| Formula | Symmetry | Functional | Average distance d_avg from Ge to the 9 nearest atoms [Å] |
|---|---|---|---|
| Mg3In3Ge2 | #6 | DFT (PBE) | 2.969 |